Task: estimate the HSE result for double perovskite Ba2ScNbO6 (100) (space group Fm-3m, no. 225) (ScNbO4 termination above Ba2O2, from the bulk band edges).
Answer: ionization energy 6.83 eV

Task: estimate the DD-RSH-CAM result for Te on Sb's site in ZrRhSb (space group F-43m) (remark: further charges may be stable).
Answer: ε(+/0) − E_v 1.33 eV and E_c − ε(+/0) 0.05 eV

Task: estimate the HSE result for a defect pair of Sr substituting for La and an Al-site vacancy (Sr_La–V_Al) in rhombohedral perovskite LaAlO3 (remark: the host may rearrange around Sr_La–v_Al(0); the host may rearrange around v_Al(+1)).
Answer: pair binding energy for (Sr_La-V_Al) (q = 0) from Sr_La (q = -1) + V_Al (q = +1) (positive means attraction) 1.00 eV

Task: estimate the r²SCAN result for Ba6Ga2O (10-1) (space group P21/c, no. 14) (Ba termination above Ba and Ba).
Answer: vacuum work function 2.06 eV

Task: estimate the r²SCAN result for CaIn2O4 (100) (space group Fd-3m, no. 227) (half a plane of Ca termination above 2 O, from the bulk band edges).
Answer: electron affinity 3.24 eV

Q: What does r²SCAN give for Hf6C4As (space group Cmcm, no. 63)?
A: The DOS at E_F with SOC is 0.15 per eV per atom.

Q: What does r²SCAN give for a chemically disordered alloy of Cu2Hg0.75Mn0.25GeS4 (space group Pmn21, no. 31)?
A: The mean atomic volume is 19.7 A^3/atom.

Task: estimate the HSE result for La substituting for Ba (La_Ba) in CaAl2Si2-type BaMg2As2.
Answer: ε(+/0) − E_v 1.64 eV and E_c − ε(+/0) 0.03 eV

Q: What does r2SCAN+U+rVV10 give for Ag2MnCl6 (space group R-3, no. 148)?
A: The convex hull distance ΔE_hull is 47 meV per atom and the ρ is 4.11 g/cm³.

Task: estimate the PBE0 result for a defect pair of N substituting for O and an Al-site vacancy (N_O–V_Al) in theta-Al2O3 (remark: N_O–v_Al(+4) may not be converged; N_O–v_Al can rearrange into a lower defect; the host may rearrange around v_Al(+1)).
Answer: pair binding energy for (N_O-V_Al) (q = +4) from N_O (q = +3) + V_Al (q = +1) (positive means attraction) 6.42 eV

Task: estimate the r²SCAN result for a dilute solid solution of iridium in TiV3N4 (space group Pm-3m, no. 221) (remark: it replaces V; with a chemical potential of -1.68 eV for the replaced atom).
Answer: impurity solution energy relative to its pure element 3.45 eV

Q: What does r2SCAN+rVV10 with HSE06 band edges give for Sb on Zn's site in ZnSnSb2 (space group I-42d) (in the growth that favours it most) (remark: further charges may be stable)?
A: The ΔE_f(q = +2) with the Fermi energy at the VBM is 1.36 eV.